With r2SCAN+D4, we obtain for the point defect Li_Si in andalusite (Al₂SiO₅) (1 of 4 replaced) a total spin magnetic moment of the cell of 3 μ_B and a highest spin moment of any atom of 0.615 μ_B. Calculations on Ga substituting for Zn (site 2 of 2) in MnZn3Te4 (P-42m) (1 in 12) with LDA (remark: doubtful: the moment doesn't fit the electron count, so bands are partly filled on this k-mesh) yield a total spin magnetic moment of the cell of 0.556 μ_B and a highest spin moment of any atom of 4.523 μ_B. With EV93, we obtain for the point defect Ag_Cd⁰ in KAgCdS₂ (P2/c) (calculated in a cell of 30 atoms) a total spin magnetic moment of the cell of 1 μ_B and a highest spin moment of any atom of 0.189 μ_B. Calculations on N substituting for O (4-fold site) in CaBi2SnO6 (R3) (1 in 18) with r2SCAN+D3(BJ)-ATM yield a total spin magnetic moment of the cell of 1 μ_B and a highest spin moment of any atom of 0.605 μ_B. Calculations on the point defect Co_Li in layered lithium niobite (1 of 8 replaced) with TM yield a total spin magnetic moment of the cell of 1.999 μ_B and a highest spin moment of any atom of 1.879 μ_B. Calculations on the point defect Zr_Mg in MgAl₂O₄ (magnesium aluminate) (Cmcm) (1 of 6 replaced) with PBEsol (remark: doubtful) yield a total spin magnetic moment of the cell of 0.292 μ_B and a highest spin moment of any atom of 0.124 μ_B. Calculations on the point defect Cl_Se (site 2 of 4) in KAsSe₂ (Cc) (1 of 16 replaced) with B1WC yield a total spin magnetic moment of the cell of 1 μ_B and a highest spin moment of any atom of 0.227 μ_B. With vdW-DF-cx, we obtain for Ag substituting for Cu in CoCuF6 (C2/m) (1 in 4) (remark: doubtful: the moment doesn't fit the electron count, so bands are partly filled on this k-mesh) a total spin magnetic moment of the cell of 13.68 μ_B and a highest spin moment of any atom of 2.725 μ_B.